First-principles data

Q: What does PBEsol give for ScInAlN3 in C2/c?
A: The effective mass of electrons is 0.61 mₑ.

Q: What does HISS give for ordered Sn0.125Ge0.875 in C2/m?
A: The average DOS within approximately ±0.4 eV of the Fermi level is 0.010 states/eV per atom.

Q: What does HSE06 give for the Y5Bi4S (110) surface in I4/m (6.8-Å-thick slab)?
A: The average DOS within approximately ±0.2 eV of the Fermi level is 0.377 states/eV per atom.

Task: estimate the r²SCAN result for Ca4Ag4Bi3Sb in Pm.
Answer: ΔHf -0.68 eV/atom

Q: What does r²SCAN give for a Ru-for-Ir substitution (Ru_Ir) (13-fold site) in Ti2Ir6B in P4/mmm (on 1 of 24 sublattice sites)?
A: The substitutional energy is 0.20 eV.

Task: estimate the LMBJ result for MgCdAgInS4 in Cm (remark: doubtful).
Answer: hole conductivity effective mass (directional harmonic mean) 1.234 mₑ

Q: What does r²SCAN give for a Mn-for-Ir substitution (Mn_Ir) (next to 12 Ir) in RuIr7 in Fm-3m (on 1 of 28 sublattice sites)?
A: The substitutional energy is -0.86 eV.

Q: What does r²SCAN give for Cd8AlZn15S24 in P3m1?
A: The lattice constant a is 7.837 Å and the c is 19.51 Å.

Task: estimate the WC result for Ag substituting for Au (next to 6 Al) in Sr2Au5Al5 in Pmmm (1 in 10) (remark: doubtful: it includes the strain energy of another functional's geometry).
Answer: substitutional energy 0.68 eV

Q: What does PBEsol+DMFT give for Mg2RuIrZn2 in Pm?
A: The largest local d moment surviving at long times in the paramagnet is 0.354 Bohr magnetons, the largest unscreened (instantaneous) d-shell local moment is 1.397 Bohr magnetons and the quasiparticle mass enhancement is 1.359.

Q: What does PBEsol give for rubidium hexachlorozirconate (Rb2ZrCl6) in I4/m (remark: doubtful)?
A: The polycrystalline longitudinal elastic wave velocity vl is 2.340 km/s, the polycrystalline transverse sound velocity is 1.252 km/s and the θD from elastic constants is 135.7 K.

Q: What does r²SCAN give for Sn2Te5 in C2/m?
A: The effective mass of electrons is 0.19 mₑ.

Q: What does SevenNet-0 (machine-learned potential) give for a N-for-O substitution (N_O) in Ti3SiO in Cmcm (on 1 of 6 sublattice sites)?
A: The substitutional energy is 1.27 eV.

Task: estimate the PBEsol result for the neutral Mo vacancy (V_Mo) in Ta3W2Mo in Pm (supercell of 36 atoms).
Answer: average DOS within approximately ±0.4 eV of the Fermi level 0.795 states/eV per atom

Task: estimate the r²SCAN result for the (11-20) surface of Ti2Nb2C3N in R-3m (6.2 Å film).
Answer: electron work function 3.80 eV

Task: estimate the vdW-DF-cx result for the neutral P vacancy (V_P) (site 4 of 4) in GaAl7N4P4 in Cm (supercell of 48 atoms).
Answer: total spin moment ms of the cell 1.078 Bohr magnetons and largest local spin magnetic moment μ_spin 0.394 Bohr magnetons

Q: What does LDA give for a Sb-for-Zn substitution (Sb_Zn) (4-fold site) in Zn2HfO4 in Imma (on 1 of 8 sublattice sites) (remark: doubtful: the moment doesn't fit the electron count, so bands are partly filled on this k-mesh)?
A: The total spin moment ms of the cell is 0.846 Bohr magnetons and the largest local spin magnetic moment μ_spin is 0.403 Bohr magnetons.

Task: estimate the rVV10 result for As substituting for S (site 4 of 5) in W3MoS5Te3 in Pm (1 in 10).
Answer: substitutional energy 1.96 eV

Q: What does HSE06 give for the ordered Ba0.5Ca1.5Ge (110) surface in Pmc21 (13.0-Å-thick slab)?
A: The computed band gap Eg is 0.61 eV.

Task: estimate the PBEsol result for the neutral Nb vacancy (V_Nb) (next to 3 Mo, 6 Nb, 1 Ta and 4 W) in TaNb3W3Mo in R3m (vs. pure elements, 32 atoms/cell).
Answer: formation energy E_f 3.97 eV

Task: estimate the TASK result for Hf3Zr4CN6 in P1.
Answer: average DOS within approximately ±0.4 eV of the Fermi level 0.271 states/eV per atom

Q: What does PBEsol+DMFT give for an Ag-for-Ru substitution (Ag_Ru) (site 2 of 3) in Ru5Ni3 in P-6m2 (20% Ag-doped)?
A: The largest local d moment surviving at long times in the paramagnet is 0.289 Bohr magnetons and the largest unscreened (instantaneous) d-shell local moment is 1.588 Bohr magnetons.

Task: estimate the PBEsol result for Ba2HgIn in Immm.
Answer: average DOS within approximately ±0.4 eV of the Fermi level 0.712 states/eV per atom, GH 15.99 GPa, Young's modulus (Voigt–Reuss–Hill average) 40.12 GPa, polycrystalline Poisson's ratio ν (Hill average) 0.255, polycrystalline longitudinal elastic wave velocity vl 2.649 km/s and polycrystalline transverse sound velocity 1.520 km/s

Q: What does PBEsol give for the Nb11W (001) surface in Immm (14.7-Å-thick slab)?
A: The electron work function is 3.68 eV.